- Pt (Fm-3m), B trapped at a vacancy, B next to 5 Pt: DFT-r2SCAN (remark: run without spin, though r2SCAN would give the crystal moments; rough, from a coarse k-mesh) relaxation volume ΔV_rel 1.9 Å³
- SiO2/Si(001) (model 2), Si dangling bond (backed by three Si, a centre of the Pb family) near the interface, 1.1 Å from interface 1 on the Si side: DFT-r2SCAN (remark: one site in one model; one charge is only metastable; the same calculation in HSE06 failed its lab check) +1/0 CTL with respect to the VBM of Si -0.27 eV
- bare Si(100), with buckled dimers (p(2×2)), B atom (bonded to 3 C, and to Si of the surface) of intact adsorbed BMe3, coverage 0.85 per nm²: r2SCAN ΔSCF on r2SCAN+rVV10 geometries (remark: not checked against measurements; at best metastable, as a reacted form is lower) core-level B 1s binding-energy shift (relative to B bonded to 3 C in gaseous BMe3) -3.86 eV, initial-state part of the B 1s shift (relative to B bonded to 3 C in gaseous BMe3) -0.64 eV, final-state (screening) part of the B 1s shift (relative to B bonded to 3 C in gaseous BMe3) -3.22 eV
- gas-phase dissociation InH3(PMe3) → InH2(PMe3) + H: ωB97M-V//ωB97X-D3(BJ) (remark: not checked against measurements) 0 K bond dissociation energy 3.15 eV